Simulation summary

formula & space group & method & result \\
\hline
full-Heusler Ni$_2$HfSn & - & DFT-r2SCAN & mean linear thermal expansion (100 K) 10.5 ppm/K; mean linear thermal expansion (200 K) 12.9 ppm/K; mean linear thermal expansion (300 K) 13.4 ppm/K; mean linear thermal expansion (400 K) 13.6 ppm/K; mean linear thermal expansion (500 K) 13.8 ppm/K; mean linear thermal expansion (700 K) 13.9 ppm/K \\
palladium phosphide (PdP$_3$) & Im$\bar{3}$ & DFT-r2SCAN & mean linear thermal expansion (1000 K) 10.0 ppm/K; mean linear thermal expansion (1300 K) 10.2 ppm/K \\
cerium hafnium oxide (CeHf$_3$O$_8$) & P1 & DFT-r2SCAN & mean linear thermal expansion (100 K) 3.5 ppm/K; mean linear thermal expansion (200 K) 6.2 ppm/K; mean linear thermal expansion (300 K) 7.5 ppm/K; mean linear thermal expansion (400 K) 8.2 ppm/K; mean linear thermal expansion (500 K) 8.5 ppm/K; mean linear thermal expansion (700 K) 8.9 ppm/K \\
H-type La$_2$Si$_2$O$_7$ & P$\bar{1}$ & DFT-r2SCAN & mean linear thermal expansion (1000 K) 12.2 ppm/K \\